Computed values

LiLaCdTeO$_6$ (space group R3) by HSE06 hybrid DFT -> theoretical energy gap 4.3 eV
MgReN3 (space group Cmme) by r2SCAN meta-GGA -> theoretical energy gap 0.7 eV
Mn$_5$CP$_2$ (space group Pnma) by r2SCAN+rVV10 -> theoretical energy gap 0.0 eV
YSn$_2$S$_3$Cl (space group Cm) by HSE06 hybrid DFT -> theoretical energy gap 2.1 eV
La$_2$ZrO$_5$ (space group P2$_1$/m) by r2SCAN meta-GGA -> theoretical energy gap 4.4 eV
Gd2S3-type Y$_2$O$_3$ by DD-r2SCANH with spin-orbit coupling -> theoretical energy gap 5.2 eV; vs experiment: Y2O3 (cubic, Ia-3): band gap 5.6 eV
BiSe$_2$ (space group C2/m) by HSE06 hybrid DFT -> theoretical energy gap 1.4 eV
Ag$_3$CuTeS (space group P2$_1$) by HSE06+D3 -> theoretical energy gap 0.9 eV
YNiHfN$_3$ (space group R3m) by r2SCAN meta-GGA -> theoretical energy gap 0.9 eV
BaZnO2 (space group P3121) by HSE06 hybrid DFT -> theoretical energy gap 3.9 eV
Bi2NbO5 (space group P2) by r2SCAN+rVV10 -> theoretical energy gap 0.9 eV
Rh2ZrS5 (space group C2/m) by r2SCAN+rVV10 -> theoretical energy gap 0.6 eV